[r²SCAN+rVV10] LaSc3Co4Ge2Si2 (I4mm, tetragonal): theoretical bandgap energy = 0.00 eV
[LDA] HfCrRuAl (F-43m), neutral Hf-on-Ru antisite, 32-atom cell: total magnetic moment per cell = 20 Bohr magnetons, maximum local spin moment = 2.520 Bohr magnetons